Ru5 Si1 in P2/m, no. 10 by DFT-PBEsol → average volume per atom 13.3 A^3/atom
Ir4 Pt5 in I4/mmm, no. 139 by DFT-PBEsol → average volume per atom 14.6 A^3/atom
SnSi3 in P1 by hybrid DFT (HSE06) → average volume per atom 21.0 A^3/atom
Al3 Cu1 Ru2 in Pmma, no. 51 by DFT-PBEsol → average volume per atom 13.1 A^3/atom
Cr3Si-type V3As by DFT (r2SCAN) → average volume per atom 13.1 A^3/atom
AgIn in P6/mmm by DFT (r2SCAN) → average volume per atom 22.8 A^3/atom
ScOI in C2/m by HSE06+D3 → average volume per atom 22.7 A^3/atom
Ti2VSi2Ge in Cmmm by DFT (r2SCAN) → average volume per atom 14.3 A^3/atom